Compound, Symmetry, Case, Functional, Remark, Result
B in place of one Rh atom 1.8 Å below the Rh(100) surface, -, B relaxes off the site, RPBE on rescaled rev-vdW-DF2 geometries, the same calculation in rev-vdW-DF2 missed its lab check on pure metals, "ΔE for host + BH₃(g) → host with B in place of one Rh + 3/2 H₂(g) + Rh(s) -0.69 eV; seg. energy (ref. like site at depth 3.7 Å, negative favors this site) -0.95 eV"
clean GaAs (110), -, "reaction PH3(g) → PH2* + H* (dissociative adsorption; PH2 goes to the Ga atom and H to the As atom) at two bonded surface atoms (bare Ga and bare As), slab model with a 1.35 nm² lateral cell", r2SCAN+rVV10, -, "r(P-Ga), bond formed, in the product geometry 2.33 Å; r(H-As), bond formed, in the product geometry 1.51 Å"
atomic O adsorbed on Ir(111) precovered with 2.9 PF3 per nm², -, 1.03 nm² cell, rev-vdW-DF2, -, net Bader charge of the adsorbate -0.77 e; adsorbate-induced work function change 0.03 eV; top harmonic vibrational frequency of the adsorbed species 496 cm^-1
Sc-doped polar orthorhombic Hf₀.₅Zr₀.₅O₂ (Pca2₁) with Sc on 6.25% of cation sites and charge-compensating vacancies on 1.56% of O sites, -, "film orientation (111), +2% biaxial strain, Hf₁₅Zr₁₅Sc₂O₆₃ simulation cell, one quasi-random structure", PBEsol, not checked against measurements, "mean static dielectric constant at fixed strain 27.3; out-of-plane static relative permittivity of the film, strain-clamped 25.6; average high-frequency dielectric constant ε_∞ 5.26; clamped static relative permittivity along a (long axis) 22.5; clamped static relative permittivity along b 29.0; ε_33^S (static, polar axis c) 30.5"
dissociation of adsorbed SiH₂I into SiHI* and H* on Si-terminated C54 TiSi₂(111), -, -, harmonic transition-state theory on rev-vdW-DF2, this method missed its lab check on barriers, "decadic logarithm of the forward rate coefficient in s⁻¹ at 200 °C 9.6; decadic logarithm of the forward rate coefficient in s⁻¹ at 300 °C 10.1; decadic logarithm of the forward rate coefficient in s⁻¹ at 400 °C 10.5; lg(k_rev/s⁻¹) at 300 °C, site-normalised, unit coverages 8.8"
"layered hexagonal GaN doped with 8.33 cat% Gd, held flat", -, "epitaxially strained to the (0001) plane of the wurtzite phase at +3% biaxial strain, single Ga₄₄Gd₄N₄₈ SQS", LDA, not checked against measurements, energy referenced to the wurtzite film 373.4 meV per formula unit
otherwise hydrogen-covered silicon (110) surface, -, "reaction SiH4(g) → SiH3* + H* (dissociative adsorption) at two bonded surface atoms (bare Si and bare Si), slab model with a 1.25 nm² lateral cell", r2SCAN+rVV10, -, TS distance between the two Si atoms that become bonded 2.84 Å; transition-state interatomic distance of the H–Si bond made in the reaction 1.60 Å; d(Si–H) at the TS (bond cleaved) 1.72 Å; lower bound on the imaginary frequency of the transition state 205 cm^-1
reaction SiH₂(NCO)(g) + e⁻ → SiH(NCO)⁺(g) + H⁻(g) + e⁻, -, -, r2SCAN-D4//ωB97X-D3(BJ), not checked against measurements, reaction threshold energy from thermochemistry at 0 K 10.65 eV
Co/Si-terminated CoSi(100) with one Si atom 3.0 Å below the surface replaced by Zn, -, -, RPBE on rescaled rev-vdW-DF2 geometries, the same calculation in rev-vdW-DF2 missed its lab check on pure metals; the clean slab may be magnetic, "E_sub (Zn replacing Si, solid Zn and Si as references) 1.24 eV"
gaseous MnCl(CO)5, -, name: pentacarbonylchloromanganese, B2GP-PLYP-D3(BJ)//ωB97X-D3(BJ), not checked against measurements; the double hybrid and the other functionals disagree; spin-contaminated, E(neutral) − E(anion) with both at the neutral equilibrium geometry -0.51 eV
Mo((CH3)3CN)2(N(CH3)2)2 adsorbed on Mo/N-terminated β-Mo2N(001), -, -, optB88-vdW//rev-vdW-DF2, the same calculation in rev-vdW-DF2 missed its lab check on binding energies, "adsorption Gibbs free energy ΔG_ads(T, p) at T = 200 °C and p = 10 Pa, harmonic approximation -3.57 eV; adsorption Gibbs free energy ΔG_ads(T, p) at T = 300 °C and p = 10 Pa, harmonic approximation -3.15 eV; adsorption Gibbs free energy ΔG_ads(T, p) at T = 400 °C and p = 10 Pa, harmonic approximation -2.73 eV"
"HNMe2 adsorbed on Ge(100)-(2×1), with one H on each dimer atom", -, "undissociated, 0.78 molecules/nm²", r2SCAN+rVV10, not checked against measurements, "adsorption energy, negative when adsorption is favourable -0.31 eV"
Mo adatom on F/Mo(110) at a precoverage of 10.7 F per nm², -, slab area 1.12 × 10⁻¹⁴ cm² per cell, rev-vdW-DF2, "the layer rearranges into a higher form than its reference, and a lower one may exist; the layer has a lower arrangement that the search missed", shortest Mo-Mo bond length at the adsorbate/surface interface 2.38 Å
aqueous cleavage of the P-O bond of PO(OH)2-OSi(OH)3 (a cluster model of phosphosilicate glass) by HF with H3O⁺, -, "microsolvated by 3 additional H2O, c(preassociated etchant) = 1 mol/L, associative path", PBE0-D3(BJ)/SMD//B3LYP-D4, this method missed its lab check, "effective activation Gibbs energy at 25 °C (maximum rise above the lowest preceding minimum, reactants included) 95.8 kJ mol⁻¹; log10 of the Eyring rate constant per bond (s⁻¹) at 25 °C and 1 M preassociated etchant -4.0"
one Ta atom on free-standing monolayer 1T-ZrS2 with one S vacancy in the upper face, -, "where it lands from above, in a periodic sheet of 47 atoms", r2SCAN+rVV10, -, HOMO energy relative to the vacuum level on the atom's side -5.41 eV; E_LUMO − E_vac (atom side) -4.84 eV
Mg substituting for Al at the (101)[010] symmetric tilt grain boundary in θ-CuAl2, -, 4.34 solute atoms per nm², r2SCAN, a lower structure of the clean boundary exists, minimum Mg-Cu distance 2.62 Å; minimum Mg-Al distance 2.92 Å; Bader partial charge on the Mg solute 1.57 e; solute-induced expansion normal to the boundary (relative to the clean boundary) 0.13 Å
β-Si₃N₄(0001) surface with 6.0 NH₂ and 6.0 NH groups per nm², -, "Al atom (in AlCl2H5HfN3; bonded to 2 N and 2 Cl) of the adsorbed product of the step Hf-N-H* + AlCl3 → Hf-N-AlCl2* + HCl (earlier: HfCl4 binds at N-H and loses Cl as HCl, then NH3 replaces the grafted group's Cl with NH2, releasing HCl (three times)), surface coverage 0.67 nm⁻²", PBEsol ΔSCF on r2SCAN+rVV10 geometries, not checked against measurements; the product may have lower forms, Al 2p3/2 binding energy shift relative to Al bonded to 3 Cl in gas-phase AlCl₃ -5.12 eV
reaction Al(CH3CH(CH2)CH3)(iPr-amd)* → Al(iPr-amd)* + CH3CH(CH2)CH3* on Al/Ni-terminated NiAl(110), -, "iPr-amd: N,N'-diisopropylacetamidinate", harmonic transition-state theory on optB88-vdW//rev-vdW-DF2, the same calculation in rev-vdW-DF2 missed its lab check on barriers, "decadic logarithm of the forward rate coefficient in s⁻¹ at 200 °C 6.2; decadic logarithm of the forward rate coefficient in s⁻¹ at 300 °C 7.6; decadic logarithm of the forward rate coefficient in s⁻¹ at 400 °C 8.5; lg(k_rev/s⁻¹) at 300 °C, site-normalised, unit coverages 10.1"
an isolated pair of neutral Na and Zn atoms, -, "lowest electronic state found, spin-unrestricted", scalar-relativistic r2SCAN, -, number of excess majority-spin electrons at a distance of 1 Å 1; number of excess majority-spin electrons at a distance of 1.1 Å 1; number of excess majority-spin electrons at a distance of 1.2 Å 1; number of excess majority-spin electrons at a distance of 1.3 Å 1; number of excess majority-spin electrons at a distance of 1.4 Å 1; number of excess majority-spin electrons at a distance of 1.5 Å 1
"Br₂/Ru(0001), clean surface", -, "coverage 0.99 per nm², reacted: split into 2 × Br (on Ru), 1 Br-Br bond opened", r2SCAN+rVV10, -, summed Bader charge over the original adsorbate atoms -0.74 e; work function shift upon adsorption -0.29 eV
aqueous cleavage of the Si-O bond of SiF2-O in the ring SiF2O(SiH2O)4 (a cluster model of SiO2) by OH⁻, -, "3 added explicit waters, c(etchant) = 1 mol/L, along the associative path", PBE0-D3(BJ)/SMD//B3LYP-D4, this method missed its lab check, free energy of the pre-reaction complex with respect to the isolated reactants at 25 °C 41.4 kJ mol⁻¹; G(adduct intermediate) − G(separated reactants) at 25 °C -52.0 kJ mol⁻¹; Gibbs free energy of TS2 (Si–O bond cleavage) relative to the separated reactants at 25 °C 4.1 kJ mol⁻¹; Gibbs energy ΔG of the post-reactive complex relative to the reactants at infinite separation (25 °C) -41.5 kJ mol⁻¹
gas-phase ZrCl₃(OSiH₃) fragmenting into ZrCl₂(OSiH₃) and atomic chlorine, -, -, r2SCAN-D4//ωB97X-D3(BJ), not checked against measurements, D_0 5.02 eV
the gas-phase reaction AuI → Au + I, -, -, CCSD(T)//PBE0-D3(BJ), not checked against measurements, bond dissociation enthalpy at 298 K 225.5 kJ mol⁻¹
gas-phase ion-pair formation e⁻ + MoO2Cl2(NHMe2) → MoO2Cl(NHMe2)⁺ + Cl⁻ + e⁻, -, -, ωB97M-V//ωB97X-D3(BJ), not checked against measurements, reaction threshold energy from thermochemistry at 0 K 6.95 eV
4H-SiC, P63mc, "W on Si's site, 4H polytype, charge 0, spin 1, on the quasi-cubic site of Si, about C3v symmetry, nucleus: W with 4 C at 2.02 to 2.07 Å, part of the defect and with the most spin", r2SCAN on HSE06 geometries, -, Voronoi spin population of the atom 1.358 electrons
a-InGaZnO (In:Ga:Zn = 2:1:1), -, "O atom (bonded to 3 In and 1 Ga; 3.84 Å from the defect) at interstitial H (charge -1; as H on metal; nearest metals Ga at 1.6 Å, In at 2.1 Å, Ga at 2.9 Å, Ga at 3.3 Å and Ga at 3.7 Å)", r2SCAN, such values missed their lab check; a learned potential made the glass; usually not the lowest form at this charge; includes a lasting rearrangement of the glass, ¹⁷O quadrupole coupling constant (C_Q) 2.74 MHz; asymmetry η_Q of the quadrupole coupling tensor 0.73
individual Mo atom on the (111) surface of Cu, -, -, transition-state theory on RPBE with r2SCAN+rVV10's prefactor, "the same calculation in r2SCAN+rVV10 missed its lab check on barriers; only a scale, as the barrier is under 3 kT", per-path rate constant for hopping in the lowest-barrier direction at 25 °C 5.6e+11 s⁻¹; per-path rate constant for hopping in the lowest-barrier direction at 100 °C 6.5e+11 s⁻¹; per-path rate constant for hopping in the lowest-barrier direction at 250 °C 7.7e+11 s⁻¹; per-path rate constant for hopping in the lowest-barrier direction at 400 °C 8.4e+11 s⁻¹
the gas-phase ion-pair formation e⁻ + MoF3Cl → MoF2Cl⁺ + F⁻ + e⁻, -, -, B2GP-PLYP-D3(BJ)//ωB97X-D3(BJ), not checked against measurements, reaction threshold energy from thermochemistry at 0 K 10.40 eV
delta′-niobium mononitride, -, -, rev-vdW-DF2, -, minimum Nb-Nb distance 2.974 Å; minimum N-N distance 2.779 Å; minimum N-Nb distance 2.209 Å
fourth transition state in the aqueous cleavage of the Si-N bond of Si(OH)F2-NHSiH3 (a cluster model of silicon nitride) by F⁻, -, "3 further explicit waters, etchant at 1 mol/L, associative path; at this point: Si-N breaks", ωB97M-V/SMD//B3LYP-D4, -, Wiberg bond index of the Si–N bond to the leaving group 0.10; IAO-derived charge of the silicon center 1.97 e; IAO atomic charge on the departing N atom -1.00 e
gas-phase reaction Pd(PF3)4 → Pd(PF3)3 + PF3, -, -, a collision-limit estimate on ωB97M-V//PBE0-D3(BJ), not checked against measurements, upper limit of log10 k∞ (k∞ in s⁻¹) at 200 °C 12.4
W, Im-3m, dissolved Ru, RPBE on r2SCAN geometries, the same calculation in r2SCAN missed its lab check on differences between solutes, "equilibrium vacancy-mechanism diffusion activation energy Q, measured from its lowest-energy site 4.35 eV"